Calculated properties

* scandium iron silicide ScFeSi in Pnma: PBEsol mean atomic volume 14.2 Å3/atom
* rubidium molybdate in P-421c: r2SCAN theoretical density 2.98 g/cm³, decomposition energy (negative if stable) 64 meV per atom, cohesive energy 4.85 eV per atom; vs observed: Rb2MoO4 (C2/m): density 3.85 g/cm³
* cesium strontium tin selenide Cs4SrSn3Se9 in R3: r²SCAN+rVV10 computed band-gap energy 2.11 eV
* lithium aluminum hydride in Pnc2: r2SCAN theoretical density 1.26 g/cm³, cohesive energy 2.64 eV per atom; vs observed: LiAlH4 (P21/c): cohesive energy 1472.7 kJ/mol (298 K); LiAlH4 (phase not stated): density 0.917 g/cm³ (298 K, monoclinic)